DFT results

1. monoclinic Y2Cu2Ga [C2/m], neutral native Y interstitial (Y(i)), 35-atom cell, from the pure elements: r2SCAN+SOC (remark: doubtful: it includes the strain energy of another functional's geometry) formation energy 3.01 eV
2. trigonal Ba2SrS3 [P-3m1]: DFT (PBEsol) (remark: without LO-TO splitting) highest zone-center phonon 245 cm-1
3. orthorhombic HfZrNb2Sn2 [Fmm2]: optPBE-vdW density of states within about 0.4 eV of the Fermi level 0.631 states/eV per atom
4. monoclinic ScSbO4 [C2/c], neutral Sb monovacancy (VSb), 24-atom cell: DFT-LDA (remark: doubtful: the moment doesn't fit the electron count, so bands are partly filled on this k-mesh) net spin moment of the cell 3.892 μB, largest spin moment on one atom 0.963 μB
5. Hf3Si2 [P4/mbm], In substituting for Si, 1 in 12: rMS-RPBEl (remark: doubtful: it includes the strain energy of another functional's geometry) substitution energy 2.09 eV
6. Sr4Au2N [I4/mmm], (100) surface, 7.6 Å film: r2SCAN meta-GGA surface energy 0.51 J/m2
7. CoAl5 [P-3m1], (10-10) surface, 12.1 Å film: DFT (PBEsol) magnetic moment 0.07 μB/atom
8. tetragonal CoNi2Cu [P4/mmm], (110) surface plane, 5.2 Å film: DFT-LDA density of states within about 0.2 eV of the Fermi level 1.287 states/eV per atom, spin polarisation near the Fermi level -73.69 %, largest spin moment on one atom 1.820 μB
9. monoclinic ZrSeTe [Cm], sheet, 1 layer: SG4 work function 4.86 eV
10. cubic Co5NiS8 [F-43m], Cu atom occupying a Ni lattice site (CuNi), 1 in 4: rev-vdW-DF2 (remark: doubtful: it includes the strain energy of another functional's geometry) substitution energy 0.35 eV
11. LaI3 [Cmcm], sheet, 2 layers: rVV10 electron affinity 4.13 eV
12. orthorhombic Ca3Mg2In2 [Immm]: BLYP bulk modulus 29 GPa
13. tetragonal CaCu8As4 [I4/m], (101) surface plane, 3.6 Å film: r2SCAN+rVV10 (remark: doubtful: it includes the strain energy of another functional's geometry) surface energy 1.11 J/m2
14. monoclinic InGaSe3 [Cc], neutral Ga-on-In antisite defect (GaIn), 30-atom cell: RS-DDH calculated widest gap near the Fermi level 1.925 eV, calculated gap between filled and empty levels 1.925 eV
15. TaMo3S4Se4, P atom occupying a S lattice site (PS) (site 2 of 4) in a sheet, 1 in 12: DFT (PBEsol) substitution energy 1.84 eV
16. tetragonal Pu2O2ICl [P4mm]: HSE06 hybrid DFT (remark: doubtful: it includes the strain energy of another functional's geometry) energy of mixing from PuOCl and PuOI in the P4/nmm structure 56.87 meV/atom
17. monoclinic VNiGe [P21/m], (010) surface plane, 10.1 Å film: MACE-MPA-0 (machine-learned potential) surface energy 1.97 J/m2
18. quadruple perovskite CaCu3Mn4O12 [Im-3], neutral O vacancy, 40-atom cell: r2SCAN meta-GGA (remark: doubtful: the cells may be in different spin or electronic states, so their differences needn't come from the stated change) net spin moment of the cell 30 μB, largest spin moment on one atom 3.085 μB
19. Sr2MgAu [P4/mmm], (110) surface, 13.4 Å film: HSE06 hybrid DFT calculated band gap 0.00 eV
20. orthorhombic BaCo2Ga5 [Immm], (010) surface plane, 10.3 Å film: r2SCAN meta-GGA surface energy 1.10 J/m2
21. trigonal Ba2SrRuSb2O6 [P-3m1]: DFT (PBEsol) volume 16.0 Å³/atom
22. tetragonal Nb3In [P4/mmm], neutral Nb monovacancy (VNb) (14-fold site), 32-atom cell, Nb-rich: HSE06 hybrid DFT (remark: doubtful: it includes the strain energy of another functional's geometry) formation energy 3.26 eV
23. orthorhombic Cr2Se2ClI [Pmm2], sheet, 1 layer: r2SCAN+rVV10 cleavage energy 0.26 J/m2
24. ZrIrIn5 [P4/mmm]: HSE06 hybrid DFT density of states within about 0.4 eV of the Fermi level 0.348 states/eV per atom